Calculated properties

Task: estimate the ωB97M-V/SMD//B3LYP-D4 result for the intermediate that forms as HCl cleaves the Ga–N bond of an aqueous GaF2(H2O)-NHGa(OH)2(H2O) cluster representing GaN (3 further explicit waters, etchant at 1 mol/L, its parts already together, a path on which the metal first binds the new group; at this point: with the bond whole and a new group other than water on the metal).
Answer: Wiberg bond index of the Ga–N bond to the leaving group 0.52, central Ga atomic charge (IAO) 1.23 e, IAO charge q(N) of the leaving atom -0.95 e and Wiberg bond order (WBO) of the new gallium–chlorine bond 0.81

Task: estimate the r2SCAN+rVV10 result for a freestanding Ga2O3 membrane with (010) faces and 10 cation layers, taken from the β polymorph (C2/m) (indexed on a 12.2 × 3.0 × 5.8 Å cell, with 2 × (3 O replaced by 2 N) on each face per 69 Å² cell) (remark: not checked against measurements; it may have no barrier to the lower form; only metastable).
Answer: out-of-plane distance between metal-ion layers 7 and 8, numbered from the termination with the higher vacuum level 1.454 Å, out-of-plane distance between metal-ion layers 8 and 9, numbered from the termination with the higher vacuum level 1.614 Å and out-of-plane distance between metal-ion layers 9 and 10, numbered from the termination with the higher vacuum level 1.132 Å

Q: What does a mean-field microkinetic model on optB88-vdW//rev-vdW-DF2 (worse than guessing on published processes) give for thermal ALD of ScSi on Sc/Si-terminated ScSi(010) (axes c < a < b) from ScCp2Cl, then SiCl4, then H2 (doses: 10 Pa for 2 s then 100 Pa for 10 s then 100 Pa for 10 s, with 5 s purges) (remark: this model missed its lab check; the model has no silicide that is richer in Si; the model has no sink for the precursor's carbon, so any that stays limits growth; some by-products' volatility is assumed; saturation is unsure, as dense layers rebuild the surface; no growth of ScSi; that may be false, as this functional puts deposition too far uphill)?
A: The net Sc growth per cycle at 400 °C is 0.00 atoms/nm².

Task: estimate the HSE06 on r2SCAN+rVV10 geometries result for Ga-substituted polar orthorhombic Hf0.5Zr0.5O2 with Ga on 12.5% of cation sites and 3.12% of the O sites vacant to compensate it (clamped to the polar phase's (111) plane at 0% biaxial strain, in its own lowest orientation, one quasi-random Hf14Zr14Ga4O62 cell) (remark: not checked against measurements).
Answer: computed band gap (counting any defect levels) 5.43 eV

Task: estimate the RPBE at r2SCAN's lattice result for the Cl-Si pair (Cl_O–Si_Al) in alpha-Al2O3 (charge 0, C1 symmetry, atom: the defect's Si, with 3 O as neighbours).
Answer: Einstein wavenumber ν̃_E in the stiffest direction with the remaining atoms held fixed 533 1/cm

Task: estimate the r2SCAN+rVV10 result for the etch step (*Ge)2(*GeH)Ge(SH) + H2O(g) → (*Ge)2(*GeH)Ge(OH) + H2S(g) (H2O replacing SH) on (2×1)-reconstructed Ge(100) with SH/H-capped dimers (one of each per dimer), every SH on the same side of the row (at a site where one Ge atom starts bonded to S at 2.26, Ge at 2.45, Ge at 2.46, Ge at 2.50 Å, 1.28 nm² cell).
Answer: zero-point correction to the activation barrier from the adsorbed state -0.03 eV, zero-point vibrational energy correction to the TS energy, with separated reactants as the zero of energy 0.05 eV, zero-point vibrational energy correction to the adsorption energy before reaction 0.08 eV and ZPE correction to the reaction energy (separated reactants → separated products) -0.06 eV

Q: What does HSE06 on r2SCAN geometries give for an O atom (bonded to 4 In; 3.67 Å from the defect) at an O vacancy (charge 0; the missing O was bonded to 1 In and 2 Zn; nearest metals Zn at 1.2 Å, In at 1.8 Å, Zn at 2.5 Å, Zn at 3.3 Å and Zn at 3.3 Å) in amorphous In-Ga-Zn oxide (In:Ga:Zn = 2:1:3) (remark: such values missed their lab check; a learned potential made the glass)?
A: The ¹⁷O quadrupole coupling C_Q (eQV_zz/h) is -3.68 MHz.

Task: estimate the RPBE on r2SCAN geometries result for vacancy-mediated migration of Ga in WC [P-6m2, hexagonal] (on W's site, paired with a vacancy of W) (remark: not checked against measurements; activation energies built on it missed their lab check).
Answer: barrier to migration parallel to the (001) plane 3.17 eV, upper-bound activation energy for migration in three dimensions 4.02 eV and highest saddle-point energy for solute jumps, relative to the most stable solute–vacancy pair 0.75 eV